Computed values

DFT-r2SCAN gives orthorhombic Ga2Se3 [Imm2] a Θ_D (elastic) of 235.6 K.
DFT-PBEsol gives WRu2Cu [Ama2] a Θ_D (elastic) of 408.9 K.
DFT-PBEsol predicts that Ti2V2C3N [Cmmm] has a Θ_D (elastic) of 956.4 K.
Stillinger-Weber (force field) predicts that CdZn5STe5 [Cm] has a Θ_D (elastic) of 229.8 K.